Simulation summary

## MgAl2O4 spinel [Fd-3m], interstitial Ru
DFT (r2SCAN) results
remark: the guest may have taken a host atom's site
nearest-neighbour distance d$_{NN}$ of Ru (neighbour: O), charge +4: 1.96 Å

## rhombohedral BaTiO3 [R3m], Ru on Ti's site
hybrid DFT (HSE06) results
nearest-neighbour distance d$_{NN}$ of Ru (neighbour: O), charge +1: 1.89 Å
displacement of Ru from the lattice site in charge state +1: 0.16 Å
nearest-neighbour distance d$_{NN}$ of Ru (neighbour: O), charge 0: 1.88 Å
displacement of Ru from the lattice site in charge state 0: 0.16 Å
nearest-neighbour distance d$_{NN}$ of Ru (neighbour: O), charge -1: 2.03 Å
displacement of Ru from the lattice site in charge state -1: 0.27 Å